According to HSE06, with r2SCAN's spin-orbit correction, MgCd(CN2)2 in R-3m (wavelength: 248, thickness: 2000, diameter: 50, bias: 3, gap: HSE06, bands: semilocal) has a theoretical photodiode band gap of 4.34 eV.